Calculated properties

Q: What does r2SCAN+rVV10 give for trigonal H30Si14C6O25 in P321, trigonal?
A: The net spin moment is 0.00 μ_B/atom.

Task: estimate the DFT-PBE result for tetragonal TiFe2As in I4/mmm, tetragonal.
Answer: net spin moment 0.00 μ_B/atom

Task: estimate the DFT-r2SCAN result for triclinic RuB2P6 in P1, triclinic.
Answer: net spin moment 0.00 μ_B/atom

Task: estimate the DFT-r2SCAN result for tetragonal BeBP2 in I-42d, tetragonal.
Answer: net spin moment 0.00 μ_B/atom

Task: estimate the DFT-r2SCAN result for hexagonal YMn4B in P6/mmm, hexagonal.
Answer: net spin moment 0.81 μ_B/atom

Task: estimate the r2SCAN+rVV10 result for SbSe in P-3m1.
Answer: net spin moment 0.00 μ_B/atom

Q: What does DFT-r2SCAN give for monoclinic Be3H4F2 in C2, monoclinic?
A: The net spin moment is 0.00 μ_B/atom.

Task: estimate the DFT-r2SCAN result for Li4CoNiN2 in P6/mmm.
Answer: net spin moment 0.00 μ_B/atom

Q: What does r2SCAN+rVV10 give for monoclinic NaPbSbTe3 in Cc, monoclinic?
A: The net spin moment is 0.00 μ_B/atom.

Q: What does DFT-r2SCAN give for hexagonal ScCu4Be in P-6m2, hexagonal?
A: The net spin moment is 0.00 μ_B/atom.

Task: estimate the DFT-PBE result for rhombohedral KErTe2 in R-3m, rhombohedral (remark: 4f moments left out).
Answer: net spin moment 0.00 μ_B/atom

Task: estimate the DFT-r2SCAN result for monoclinic Sb3O4Cl in P2/c, monoclinic.
Answer: net spin moment 0.00 μ_B/atom

Task: estimate the DFT-HSE06 result for hexagonal NaZnSb (sodium zinc antimonide) in P6_3mc, hexagonal.
Answer: net spin moment 0.00 μ_B/atom

Task: estimate the DFT-PBE result for tetragonal Sr2MnPtO6 in I4/m, tetragonal.
Answer: net spin moment 0.00 μ_B/atom

Task: estimate the DFT-r2SCAN result for tetragonal B2C in P4/mmm, tetragonal.
Answer: net spin moment 0.00 μ_B/atom

Task: estimate the DFT-r2SCAN result for CeRhPt in Imma.
Answer: net spin moment 0.33 μ_B/atom